Simulation summary

Within HSE, C on Si's site with added F near the interface of nitrided SiO2 on the polar faces of 4H-SiC (5.8 Å into 4H-SiC from interface 1, Si face (0001) of 4H-SiC against nitrided SiO<sub>2</sub>) (remark: one site in one model; not checked against measurements) is found to have a F trapping energy relative to the F interstitial 7.3 Å into 4H-SiC (positive = bound), E<sub>F</sub> = E<sub>V</sub> of 4H-SiC of 1.24 eV, a binding energy of F (positive for bound) referenced to the F interstitial 7.3 Å deep in 4H-SiC, E<sub>F</sub> at midgap of 4H-SiC of 0.17 eV and a binding energy of F (positive for bound) referenced to the F interstitial 7.3 Å deep in 4H-SiC, E<sub>F</sub> at the conduction-band minimum of 4H-SiC of -0.37 eV.